Simulation summary

| formula | symmetry | case | functional | remark | result |
|---|---|---|---|---|---|
| indium trifluoride | R-3c | substitutional magnesium on the indium site (Mg_In) | r2SCAN with HSE06 band edges | further charges may be stable | unpaired electron count at charge 0 1; unpaired electron count at charge -1 0.00 |
| B₆Ba₆O₁₈SrZr | R-3 | barium vacancy (V_Ba) | r2SCAN with HSE06 band edges | further charges may be stable | unpaired electron count at charge 0 0.00; unpaired electron count at charge -1 1; unpaired electron count at charge -2 0.00 |
| BaO₈TeV₂ | P2₁/c | substitutional lanthanum on the barium site (La_Ba) | r2SCAN with HSE06 band edges | - | unpaired electron count at charge +1 0.00; unpaired electron count at charge 0 1 |
| HfLiRbS₃ | Cmcm | sulfur vacancy (V_S), 8f site, fractional coordinates 0, 0.38, 0.54 | r2SCAN with HSE06 band edges | further charges may be stable | unpaired electron count at charge +2 0.00; unpaired electron count at charge +1 1 |
| stannite Cu2ZnSiTe4 | I-42m | Te vacancy | r2SCAN+rVV10 with HSE06 band edges | further charges may be stable | unpaired electron count at charge 0 0.00; unpaired electron count at charge -1 1; unpaired electron count at charge -2 0.00 |
| zinc oxysulphate | P2₁/m | substitutional copper on the zinc site (Cu_Zn), 2a site at (0, 0, 0) | r2SCAN with HSE06 band edges | - | unpaired electron count at charge +1 0.00; unpaired electron count at charge 0 1; unpaired electron count at charge -1 0.00 |
| AgCu₂PS₄ | Pmn2₁ | interstitial sulfur (Sᵢ) | r2SCAN with HSE06 band edges | - | unpaired electron count at charge +1 1; unpaired electron count at charge 0 0.00; unpaired electron count at charge -2 0.00 |
| indium tellurate | P321 | substitutional antimony on the tellurium site (Sb_Te), 1a site at (0, 0, 0) | r2SCAN with HSE06 band edges | further charges may be stable | unpaired electron count at charge 0 1; unpaired electron count at charge -1 0.00 |